gallium arsenide (F-43m, cubic), ordered Al-for-Ga substitution (1 per 4 Ga sites), charge-neutral Ga3AlAs4 cell with P-43m symmetry, sheared on the (111) plane in the [11-2] direction, remaining stresses relaxed to zero
functional: RPBE
remark: not checked against measurements; another distortion may set in much earlier; earlier instabilities weren't tested
theoretical shear strength at the first true-stress peak: 5.33 GPa
engineering shear strain γm corresponding to the stress maximum: 31.5 %
change in ideal shear strength relative to the pure host: 0.6 %

B-substituted wurtzite GaN (2.08% cation-site substitution), 0 GPa, Ga47BN48 quasirandom supercell, single configuration
functional: r²SCAN+rVV10
effective coordination of Ga atoms: 4.0
average bond length of Ga: 1.942 angstrom
effective coordination of B atoms: 4.0
average bond length of B: 1.660 angstrom
effective coordination of N atoms: 3.9
average bond length of N: 1.930 angstrom

indium antimonide, H in an interstitial position
functional: hybrid DFT (HSE06)
remark: this method missed its lab check
highest stable defect charge state: 1 e
lower limit of the stable charge states: 0.00 e

Ta(CH3)F4* → TaF4* + CH3* on Al-terminated Al3Ta(110)
functional: rev-vdW-DF2
remark: this method puts whole depositions too far uphill
reaction energy for separately adsorbed reactants and products: -0.13 eV

surface dissociation step CH3O* + * → HCHO* + H* on Co/Si-terminated CoSi2(110)
functional: harmonic transition-state theory on rev-vdW-DF2
remark: this method missed its lab check on barriers; the barrier may be too low, as DFT didn't follow the whole path
lg(k_fwd/s⁻¹) at 200 °C: -0.7
lg(k_fwd/s⁻¹) at 300 °C: 1.5
lg(k_fwd/s⁻¹) at 400 °C: 3.0
log10 of the reverse reaction rate per site in s⁻¹ at unit coverages and 300 °C: 4.2

anatase TiO2 (I41/amd), Bi on Ti's site, in its lowest form at each charge
functional: hybrid DFT (HSE06)
remark: not checked against measurements
relaxation volume in charge state +1 with the Fermi level at the valence band maximum: 12.0 Å^3
charge-state +1 relaxation volume, Fermi level pinned to the conduction band edge: 11.8 Å^3
∂E^f/∂ε_biax, (001) plane, tensile ε > 0, q = +1, EF = VBM: -88 meV/%
strain derivative of the defect formation energy under uniaxial tension along [100], charge state +1, Fermi level at the VBM: -35 meV/%

splitting of a free WSCl2 molecule into neutral WCl2 and S fragments
functional: PBE0-D3(BJ)//ωB97X-D3(BJ)
remark: not checked against measurements; a ground state's spin is unsure
D_0: 5.51 eV

layered hexagonal GaN alloyed with Zn and Ti (8.33% and 8.33% of the cation sublattice, respectively), flat layers imposed, 0 GPa, Ga40Zn4Ti4N48 quasirandom supercell, single configuration
functional: DFT (r2SCAN)
remark: not checked against measurements
relative energy (wurtzite phase = 0): 380.8 meV per formula unit